amorphous In-Ga-Zn oxide (In:Ga:Zn = 3:1:1), O atom (bonded to 3 In; 2.67 Å from the defect) at interstitial H (charge +1; as a hydroxyl; nearest metals In at 2.6 Å, In at 2.6 Å, In at 2.8 Å, In at 2.9 Å and In at 3.1 Å) by r2SCAN (remark: not checked against measurements; a learned potential made the glass; without the cell's charged background, about 0.2 eV higher per unit of positive charge; with the core hole its sign may differ) -> O 1s binding energy shift in the initial-state approximation, relative to the O mean in the pristine film -0.31 eV, ΔE_B(O 1s, initial state) with respect to the same site in the defect-free cell 0.09 eV